{"compound": "Lu(SeO3)F", "space_group": "P-1", "method": "r2SCAN", "theoretical density [g/cc]": 5.73, "energy relative to competing phases [meV per atom]": 1, "crystal binding energy relative to isolated atoms [eV/atom]": 5.25}
{"compound": "Ti3Co5B2", "space_group": "P4/mbm", "method": "r2SCAN", "formation enthalpy [eV/atom]": -0.48}